We ran PBEsol ΔSCF on r2SCAN geometries on niobium at the gallium position in IGZO [P2/m, monoclinic] (Ga and Zn ordered in rows, charge +2, atom: O with 1 Nb at 1.84 Å and 2 Zn at 2.04 Å, 1.8 Å from the defect) (remark: such values missed their lab check) and found that its O 1s binding energy shift with respect to the corresponding site in the pristine bulk is 1.28 eV and its O 1s core-level binding energy shift relative to the average over O sites in the perfect crystal is 1.37 eV.